* MFM capacitor at V = 0 (film: Pca21 Hf0.5Zr0.5O2 (001), both electrodes: W (110)), 8 cation planes thick, ordered alloy, bcc W strained to fit the film, single domain, polarization counted from cubic fluorite, with Ga in place of all the outermost cations and 1/2 O removed for each outermost cation at its top interface, at the top electrode: PBEsol with a finer k-mesh on r2SCAN+rVV10 geometries (remark: the same calculation in r2SCAN+rVV10 missed its lab check; an interface reacted; includes any change in the interface's bonding) n-type SBH difference between polarization states (away from minus toward the electrode) 0.92 eV